Computed values

| Crystal | System | Method | Remark | E_ads − E_ads(clean surface), positive if weaker [eV] |
|---|---|---|---|---|
| CH2OH* on Ru(0001) with C5H5 preadsorbed at 1.9 nm⁻² | slab area 1.59 × 10⁻¹⁴ cm² per cell | rev-vdW-DF2 | this method missed its lab check on clean surfaces; the clean surface's cell may differ in width | 0.17 |